Computed values

Compound; Case; Functional; Remark; Intensity-weighted centroid of the harmonic frequencies [cm^-1]
hydroxylated α-cristobalite SiO₂(101) (single silanols, 4.9 OH/nm²); band of the symmetric C-H stretch of CH3 bonded to In (2 modes per cell) at the reacting site after the step Hf-O-H* + InMe3 → Hf-O-InMe2* + CH4 (earlier: HfCl4 binds at O-H and loses Cl as HCl, then H2O replaces the grafted group's Cl with OH, releasing HCl (three times)), slab model with a cell area of 1.6 nm²; rev-vdW-DF2; "such values missed their lab check in r2SCAN+rVV10; the product may have lower forms"; 2956